Calculated properties

Calculations on an O vacancy with added Cl near the interface of orthorhombic Hf0.5Zr0.5O2(100) on amorphous SiO2 (0.7 Å beyond interface 1, inside orthorhombic Hf₀.₅Zr₀.₅O₂) with HISS (remark: one site in one model; the same calculation in HSE06 missed its lab check) yield a position of the +1/0 level above the valence-band top of orthorhombic Hf₀.₅Zr₀.₅O₂ of 5.93 eV and a position of the 0/-1 level above the valence-band top of orthorhombic Hf₀.₅Zr₀.₅O₂ of 6.29 eV.